DFT results

We ran r2SCAN+rVV10 on Bi2SnIn6 [C2/m, monoclinic] and found that its density is 8.00 g/cm³.